Calculated properties

We ran r2SCAN molecular dynamics on one impact of a neutral 15 eV Ar atom on F-terminated Si(100)-(2×1) (one F per dimer atom) (incident along the normal, aimed at a point 0.1 Å from the middle of the widest gap between the top atoms, on a line that passes 1.89 Å from Si 1.2 Å below the top and 0.15 Å from Si 2.5 Å below the top, slab at 0 K) (remark: not checked against measurements; one trajectory, not a mean) and found that its kinetic energy of the scattered Ar is 0.86 eV, its kinetic energy of reflected argon normalised to its impact energy (E/E0) is 5.7 %, its θf (scattered Ar, from normal) is 4 ° and its θ_scat of reflected Ar (measured from the incident direction) is 176 °. We ran r2SCAN molecular dynamics on one impact of a neutral 35 eV Ar atom on Mo(110), with half a layer of O in threefold hollows (2×1) (incident along the normal, on a line that passes 0.97 Å from Mo 0.1 Å below the top and 1.70 Å from Mo at the top, slab at 0 K) (remark: not checked against measurements; one trajectory, not a mean) and found that its kinetic energy of the scattered Ar is 8.26 eV, its kinetic energy of reflected argon normalised to its impact energy (E/E0) is 23.6 %, its θf (scattered Ar, from normal) is 17 ° and its θ_scat of reflected Ar (measured from the incident direction) is 163 °. We ran PBEsol molecular dynamics on one impact of a neutral 35 eV Ar atom on GaN(0001), with three Cl for every four top Ga atoms (incident along the normal, on a line that passes 1.42 Å from Cl 1.8 Å above the top and 0.16 Å from Ga 0.1 Å below the top, slab at 0 K) (remark: not checked against measurements; one trajectory, not a mean) and found that its kinetic energy of the scattered Ar is 5.22 eV and its kinetic energy of reflected argon normalised to its impact energy (E/E0) is 14.9 %. When one impact of a neutral 25 eV Ar atom on hydroxylated (-111) surface of monoclinic HfO2, with 2.3 terminal and 2.3 bridging OH per nm², after 3.1 OH per nm² have been exchanged for Cl (incident along the normal, aimed at a point 0.1 Å from the highest Hf atom, on a line that passes 1.87 Å from O at the top and 0.10 Å from Hf 1.0 Å below the top, slab at 0 K) is calculated with r2SCAN molecular dynamics (remark: not checked against measurements; the total energy wasn't well conserved; one trajectory, not a mean), the kinetic energy of the scattered Ar is 11.02 eV and the kinetic energy of reflected argon normalised to its impact energy (E/E0) is 44.1 %. We ran r2SCAN molecular dynamics on one impact of a neutral 25 eV Ar atom on α-quartz SiO2(0001) with 9.7 geminal silanol groups/nm², dosed with 5.6 HCl/nm² (incident along the normal, on a line that passes 1.41 Å from Cl 2.6 Å above the top and 1.92 Å from H 2.7 Å above the top, slab at 0 K) (remark: not checked against measurements; the total energy wasn't well conserved; one trajectory, not a mean) and found that its kinetic energy of the scattered Ar is 1.26 eV, its kinetic energy of reflected argon normalised to its impact energy (E/E0) is 5.0 %, its kinetic energy of the HCl (loose before the impact) ejected from the front is 0.43 eV and its rotational and vibrational kinetic energy of the HCl (loose before the impact) ejected from the front (as it comes clear) is 0.12 eV.